Computed values

| Crystal | System | Method | Maximum C–Mn–C valence angle [°] |
|---|---|---|---|
| gaseous MnBr(CO)4⁻ | doublet, anion of: bromotetracarbonylmanganese | ωB97X-D3(BJ) | 175 |